Relaxed structures from a DFT study of a regular Zn-O bond near the interface of amorphous Al2O3 on ZnO(11-20)

They can include metastable forms and reference structures, such as a clean host or a free molecule. Learned potentials proposed many of the starting structures, and made any amorphous part.

A reaction's end (Al50H2O139Zn64), relaxed in HSE06:
255
Lattice="11.2082 0 0 0 10.4233 0 0 0 24.4161" pbc="T T T"
Zn 7.52 2.716 0.248
O 3.944 7.174 0.502
O 9.675 1.752 0.582
Zn 3.833 5.17 0.603
O 7.553 10.055 0.573
Zn 9.546 10.22 0.579
O 1.863 4.639 0.744
O 7.55 4.62 0.708
O 3.78 2.096 0.831
Zn 1.86 2.636 0.782
O 9.468 7.295 0.82
Zn 1.993 7.928 0.763
Zn 7.627 7.935 0.796
O 2 9.826 0.809
Zn 3.744 0.086 0.911
Zn 9.309 5.26 0.916
O 6.717 2.095 2.195
Zn 4.827 7.823 2.249
Zn 6.723 0.14 2.285
Zn 10.348 2.539 2.254
O 4.726 4.663 2.279
Zn 6.637 5.218 2.257
O 6.682 7.22 2.342
O 4.868 9.814 2.325
O 10.38 9.788 2.33
Zn 1.031 10.418 2.347
O 1.04 1.986 2.384
Zn 4.874 2.695 2.385
O 10.403 4.54 2.36
O 1.121 7.198 2.423
Zn 10.475 7.832 2.413
Zn 1.033 5.245 2.459
Zn 9.476 0 3.948
O 3.905 1.984 3.944
O 9.475 1.979 3.926
Zn 7.613 2.636 3.856
O 7.585 4.61 3.92
O 3.911 7.221 3.9
O 7.609 9.808 3.887
Zn 2.025 2.587 3.981
O 2.02 4.57 3.998
Zn 3.871 5.242 3.95
Zn 9.46 5.184 3.99
O 9.488 7.167 3.983
Zn 2.045 7.85 4.017
Zn 7.621 7.821 3.957
O 2.026 9.822 3.978
Zn 3.902 10.42 3.95
O 6.713 1.973 5.513
Zn 10.43 2.578 5.545
Zn 4.838 7.805 5.55
Zn 6.708 10.413 5.534
O 1.096 1.965 5.603
Zn 4.845 2.599 5.563
O 4.817 4.582 5.553
O 10.431 4.558 5.585
Zn 1.088 5.188 5.623
Zn 6.691 5.203 5.552
O 1.105 7.17 5.617
O 6.703 7.183 5.584
Zn 10.438 7.792 5.587
O 4.84 9.783 5.552
O 10.426 9.775 5.559
Zn 1.084 10.408 5.593
Zn 7.658 2.561 7.14
O 7.643 4.542 7.148
O 7.646 9.758 7.142
O 9.528 1.935 7.183
O 3.918 1.951 7.176
Zn 2.045 2.568 7.222
O 2.036 4.548 7.226
Zn 3.901 5.178 7.193
Zn 9.515 5.158 7.227
O 9.515 7.141 7.201
O 3.914 7.158 7.176
Zn 2.044 7.78 7.238
Zn 7.649 7.78 7.203
O 2.035 9.76 7.193
Zn 3.901 10.392 7.166
Zn 9.513 10.377 7.203
O 6.751 1.915 8.779
Zn 10.48 2.527 8.801
Zn 4.886 2.557 8.78
O 4.846 4.538 8.807
O 10.46 4.506 8.834
Zn 6.718 5.156 8.764
O 6.728 7.134 8.841
Zn 4.86 7.767 8.795
Zn 10.472 7.752 8.801
O 4.853 9.742 8.758
O 10.451 9.731 8.815
Zn 1.105 10.369 8.818
Zn 6.724 10.354 8.78
O 1.151 1.929 8.867
Zn 1.119 5.135 8.87
O 1.134 7.122 8.872
O 7.663 4.492 10.335
O 3.996 1.928 10.407
O 9.581 1.865 10.432
Zn 7.715 2.514 10.377
Zn 3.927 5.131 10.442
O 3.973 7.112 10.429
O 9.54 7.052 10.385
O 2.062 9.698 10.387
O 7.669 9.678 10.352
Zn 3.919 10.365 10.369
Zn 2.123 2.533 10.488
O 2.057 4.519 10.483
Zn 9.546 5.055 10.5
Zn 2.101 7.725 10.475
Zn 7.679 7.713 10.459
Zn 9.534 10.292 10.489
O 4.949 9.731 11.92
Zn 10.625 2.359 12.024
Zn 6.814 5.077 12.02
Zn 10.424 7.617 12.017
O 6.813 1.836 12.058
Zn 4.897 2.484 12.082
O 10.538 4.343 12.097
O 4.908 4.506 12.097
Zn 4.871 7.737 12.078
O 10.448 9.652 12.102
Zn 6.836 10.222 12.075
Zn 1.214 10.253 12.084
O 1.308 1.787 12.154
Zn 1.176 5.072 12.22
O 1.257 7.099 12.224
O 6.734 7.062 12.239
O 8.031 4.133 13.146
O 9.233 6.515 13.188
H 0.48 8.573 13.221
O 8.074 9.24 13.208
O 2.71 9.386 13.213
O 9.316 1.528 13.444
O 3.737 1.594 13.385
Al 7.774 2.454 13.449
O 2.478 4.16 13.398
O 3.769 6.767 13.427
Al 4.178 10.314 13.499
Al 4.012 5.012 13.602
Al 7.855 7.541 13.587
Al 2.308 7.746 13.63
Al 9.683 4.835 13.663
H 0.574 9.072 13.748
Al 2.191 2.391 13.774
Al 9.571 9.943 13.927
O 0.581 2.864 14.38
O 0.219 5.565 14.39
O 5.55 9.987 14.465
O 11.096 0.239 14.657
O 6.794 2.01 14.833
Al 10.401 1.945 14.868
O 4.919 4.215 14.869
O 9.963 8.324 14.889
O 9.534 3.71 15.094
Al 11.198 7.077 15.239
Al 1.279 4.341 15.321
O 7.524 7.298 15.335
O 1.476 8.079 15.261
Al 6.791 0.278 15.393
O 8.55 10.39 15.523
O 2.734 5.546 15.715
O 2.416 0.392 15.755
O 2.524 2.992 15.789
Al 1 9.865 15.803
Al 6.153 3.223 15.967
Al 3.781 4.165 16.27
O 6.857 4.855 16.272
O 4.979 7.714 16.338
Al 8.97 7.77 16.293
Al 6.298 6.524 16.441
O 10.127 1.818 16.624
O 10.299 6.638 16.685
Al 9.971 3.575 16.8
Al 3.164 1.527 16.883
O 0.365 4.355 16.903
O 4.651 2.707 16.963
Al 3.418 6.759 16.973
O 6.334 0.083 17.074
Al 9.441 0.178 17.099
O 11.085 9.743 17.256
O 7.274 2.748 17.366
O 4.532 5.391 17.481
Al 5.019 9.137 17.616
O 8.696 8.791 17.68
O 1.721 6.79 17.762
O 3.943 0.088 17.864
Al 7.421 4.573 17.927
Al 0.177 5.897 18.018
O 7.206 6.582 18.005
Al 7.022 1.263 18.237
O 9.188 4.429 18.161
O 3.844 7.927 18.386
O 2.146 1.608 18.454
O 8.669 0.731 18.633
O 2.766 4.158 18.886
Al 7.577 8.089 18.871
Al 11.093 9.033 18.897
Al 4.493 4.49 19.032
Al 1.315 3.055 19.125
O 6.129 9.098 19.137
Al 2.829 0.143 19.197
O 6.252 4.175 19.237
O 10.679 7.313 19.152
Al 2.349 7.66 19.155
O 1.625 9.253 19.32
O 10.858 2.391 19.381
O 0.378 4.75 19.435
Al 9.958 3.948 19.755
O 6.28 1.476 19.919
Al 9.675 1.267 20.093
O 10.375 9.956 20.219
O 8.633 2.777 20.315
Al 5.716 10.257 20.435
Al 6.961 3.135 20.514
O 2.189 6.652 20.5
O 8.138 7.732 20.495
Al 2.322 4.814 20.675
Al 9.781 6.959 20.66
O 3.914 10.308 20.654
O 4.187 4.734 20.779
O 1.765 3.05 20.89
O 9.453 5.231 20.904
O 6.868 4.375 21.805
O 11.025 7.614 21.777
O 6.633 9.653 21.822
O 1.38 0.17 22.034
O 10.139 1.194 21.979
Al 10.875 9.956 21.971
Al 5.279 5.08 22.096
O 5.452 6.839 22.138
Al 1.6 7.101 22.144
Al 7.092 7.785 22.102
Al 1.646 1.971 22.212
Al 3.137 10.116 22.331
O 1.831 5.284 22.369
Al 8.636 4.944 22.497
O 2.929 8.281 22.531
O 3.3 1.575 22.718
O 8.471 6.79 22.77
O 8.784 3.313 23.114
Al 10.12 2.286 23.374
Al 4.575 7.927 23.393
O 10.168 9.228 23.435
O 0.677 2.76 23.505
O 4.625 4.169 23.492
Al 10.226 7.366 23.541
O 6.12 1.573 23.623
O 10.305 5.329 23.586
O 4.516 9.812 23.561
Al 6.357 10.163 23.588
Al 4.554 2.395 23.66
Al 0.845 5.11 23.772
O 6.386 8.252 23.786
O 0.875 7 23.913

A reaction's end (Al50H2O139Zn64), relaxed in HSE06:
255
Lattice="11.2082 0 0 0 10.4233 0 0 0 24.4161" pbc="T T T"
Zn 7.506 2.726 0.247
O 3.939 7.178 0.504
O 9.704 1.753 0.577
Zn 3.831 5.175 0.601
O 7.56 10.06 0.566
Zn 9.556 10.222 0.572
O 1.865 4.635 0.739
O 7.552 4.628 0.709
Zn 1.985 7.928 0.747
O 3.784 2.098 0.835
Zn 1.867 2.639 0.777
O 9.474 7.298 0.821
Zn 7.632 7.936 0.788
O 2.001 9.828 0.802
Zn 3.745 0.088 0.915
Zn 9.313 5.264 0.921
O 6.73 2.101 2.194
Zn 4.837 7.83 2.24
Zn 6.738 0.144 2.282
Zn 10.359 2.543 2.252
O 4.735 4.669 2.274
Zn 6.644 5.228 2.261
O 6.694 7.229 2.345
O 4.881 9.821 2.321
O 10.388 9.793 2.328
Zn 1.04 10.421 2.344
O 1.053 1.989 2.381
Zn 4.887 2.702 2.382
O 10.412 4.545 2.361
O 1.13 7.204 2.419
Zn 10.483 7.837 2.409
Zn 1.042 5.251 2.452
Zn 3.922 0.006 3.95
O 3.923 1.993 3.945
O 9.492 1.987 3.928
Zn 7.629 2.644 3.855
O 7.599 4.619 3.922
Zn 3.887 5.249 3.949
O 3.93 7.229 3.898
O 7.625 9.818 3.886
Zn 9.494 0.007 3.951
Zn 2.043 2.595 3.974
O 2.035 4.578 3.99
Zn 9.475 5.191 3.993
O 9.505 7.175 3.988
Zn 7.638 7.83 3.956
Zn 2.064 7.859 4.003
O 2.045 9.831 3.973
Zn 6.734 0.002 5.537
O 6.736 1.985 5.518
Zn 10.451 2.587 5.545
Zn 4.867 7.815 5.539
O 4.865 9.793 5.549
O 1.117 1.976 5.599
Zn 4.866 2.61 5.562
O 4.838 4.593 5.55
O 10.451 4.568 5.588
Zn 1.11 5.197 5.618
Zn 6.713 5.213 5.559
O 1.131 7.179 5.606
O 6.732 7.194 5.593
Zn 10.466 7.803 5.583
O 10.45 9.786 5.564
Zn 1.11 10.421 5.591
Zn 7.682 2.573 7.146
O 7.679 9.773 7.144
O 3.943 1.961 7.176
O 9.554 1.95 7.19
Zn 2.07 2.581 7.216
O 2.062 4.562 7.221
O 7.666 4.554 7.156
Zn 3.93 5.19 7.194
Zn 9.538 5.165 7.23
O 9.55 7.149 7.205
O 3.957 7.172 7.176
Zn 2.083 7.795 7.211
Zn 7.689 7.796 7.205
O 2.064 9.774 7.191
Zn 3.933 10.402 7.167
Zn 9.546 10.392 7.213
O 6.784 1.93 8.79
Zn 4.918 2.566 8.777
Zn 10.498 2.554 8.81
O 4.882 4.545 8.801
O 10.48 4.537 8.85
Zn 6.752 5.171 8.781
O 1.168 7.141 8.843
Zn 4.953 7.779 8.769
Zn 10.499 7.759 8.794
O 10.477 9.738 8.833
O 4.9 9.755 8.753
Zn 1.131 10.387 8.818
Zn 6.773 10.37 8.79
O 1.165 1.945 8.854
Zn 1.146 5.152 8.866
O 6.817 7.149 8.867
O 4.013 1.942 10.397
O 9.597 1.896 10.44
Zn 7.73 2.538 10.402
O 7.691 4.523 10.363
Zn 3.949 5.12 10.437
O 4.077 7.095 10.385
Zn 2.245 7.763 10.364
O 2.094 9.727 10.383
O 7.721 9.682 10.36
Zn 3.95 10.386 10.353
Zn 2.137 2.545 10.476
O 2.073 4.526 10.476
Zn 9.578 5.074 10.528
O 9.634 7.088 10.468
Zn 7.747 7.72 10.515
Zn 9.573 10.335 10.509
Zn 10.824 7.862 11.776
O 4.928 9.711 11.921
O 6.787 1.781 12.037
O 1.333 1.83 12.144
Zn 10.634 2.347 12.056
Zn 4.889 2.473 12.09
O 10.519 4.355 12.132
O 4.915 4.497 12.106
Zn 6.834 5.057 12.067
O 1.497 7.098 12.08
Zn 4.869 7.714 12.073
O 10.568 9.76 12.129
Zn 6.822 10.187 12.06
Zn 1.275 10.293 12.14
Zn 1.165 5.091 12.212
O 6.721 7.051 12.27
O 8.025 4.004 13.13
O 8.091 9.199 13.167
O 2.673 9.401 13.23
H 9.772 6.84 13.274
H 10.826 7.415 13.302
O 9.301 1.481 13.438
O 3.728 1.584 13.395
Al 7.737 2.348 13.448
O 2.46 4.177 13.402
O 8.941 6.302 13.492
O 3.803 6.775 13.474
Al 4.166 10.302 13.505
Al 4.008 5.011 13.598
Al 2.312 7.736 13.573
Al 9.649 4.651 13.749
Al 7.695 7.579 13.705
Al 2.181 2.408 13.774
Al 9.559 9.9 13.945
O 0.542 2.821 14.378
O 0.127 5.45 14.423
O 5.557 9.939 14.442
O 11.076 0.188 14.635
O 6.715 1.983 14.823
Al 10.379 1.868 14.896
O 4.892 4.218 14.881
O 9.775 8.334 14.974
Al 11.053 7.072 15.084
O 1.322 8.074 15.067
O 9.478 3.577 15.169
Al 1.234 4.307 15.345
Al 6.751 0.265 15.413
O 7.37 7.344 15.43
O 8.512 0.028 15.521
Al 0.972 9.799 15.738
O 2.399 0.321 15.77
O 2.506 2.951 15.755
O 2.68 5.514 15.766
Al 6.128 3.214 15.965
Al 3.745 4.142 16.27
O 6.842 4.842 16.278
O 4.885 7.716 16.355
Al 8.877 7.676 16.373
Al 6.178 6.48 16.511
O 10.274 6.591 16.638
O 10.181 1.734 16.667
Al 3.131 1.489 16.874
Al 9.977 3.474 16.864
O 0.36 4.285 16.948
O 4.619 2.699 16.969
Al 3.378 6.744 17.001
O 6.292 0.062 17.088
Al 9.424 0.115 17.097
O 11.076 9.682 17.232
O 7.258 2.721 17.355
O 4.561 5.402 17.46
Al 4.976 9.116 17.644
O 8.671 8.783 17.706
O 1.686 6.833 17.755
O 3.911 0.071 17.884
Al 7.422 4.536 17.917
Al 0.151 5.901 17.985
O 7.199 6.578 18.015
Al 7.007 1.241 18.238
O 9.178 4.402 18.169
O 2.127 1.618 18.444
O 3.841 7.888 18.446
O 8.654 0.718 18.63
O 2.761 4.186 18.842
Al 7.549 8.088 18.896
Al 11.081 9.023 18.883
Al 4.492 4.488 19.019
Al 1.297 3.082 19.08
O 10.647 7.307 19.136
Al 2.798 0.158 19.214
O 6.245 4.162 19.227
Al 2.323 7.669 19.171
O 6.103 9.093 19.156
O 1.604 9.26 19.338
O 10.843 2.407 19.365
O 0.368 4.771 19.435
Al 9.95 3.956 19.767
O 6.268 1.472 19.922
Al 9.666 1.268 20.076
O 10.368 9.958 20.212
O 8.624 2.773 20.317
Al 5.695 10.259 20.447
Al 6.951 3.128 20.515
O 2.162 6.652 20.504
O 8.124 7.727 20.512
Al 2.304 4.821 20.658
Al 9.771 6.954 20.653
O 3.894 10.322 20.666
O 4.173 4.737 20.761
O 1.764 3.054 20.852
O 9.435 5.231 20.913
O 6.85 4.373 21.8
O 11.011 7.596 21.774
O 6.621 9.654 21.828
O 1.369 0.19 22.032
O 10.139 1.208 21.97
Al 10.868 9.97 21.963
Al 5.261 5.082 22.086
O 5.437 6.841 22.142
Al 7.079 7.783 22.113
Al 1.638 1.995 22.192
Al 1.586 7.091 22.152
Al 3.119 10.125 22.34
O 1.829 5.272 22.363
Al 8.617 4.945 22.508
O 2.911 8.284 22.537
O 3.282 1.591 22.723
O 8.45 6.786 22.791
O 8.761 3.307 23.115
Al 10.114 2.298 23.366
Al 4.561 7.932 23.393
O 10.171 9.228 23.425
O 0.67 2.808 23.482
O 4.615 4.174 23.487
Al 10.224 7.361 23.537
O 6.111 1.577 23.625
O 10.293 5.318 23.584
O 4.504 9.819 23.559
Al 6.35 10.167 23.59
Al 4.546 2.401 23.659
Al 0.834 5.069 23.758
O 6.37 8.257 23.795
O 0.867 6.982 23.911
